First-principles data

GaCu8 (space group No. 139) was studied in r2SCAN meta-GGA, where its K0 equals 157 GPa.